{"compound": "gas-phase reaction ScCl3(NCMe) → ScCl3 + MeCN", "system": "NCMe: acetonitrile", "method": "PBE0-D3(BJ)", "Sc-N internuclear distance to the outgoing ligand in the undissociated reactant [Å]": 2.229, "cumulative Wiberg-Mayer bond order of the leaving ligand to the remaining fragment": 0.37, "compliance-based force constant of the bond that breaks [N/m]": 106, "q_Bader(LG), reactant (LG = leaving group) [e]": 0.07, "electronic dissociation energy to frozen fragments [kJ mol⁻¹]": 144}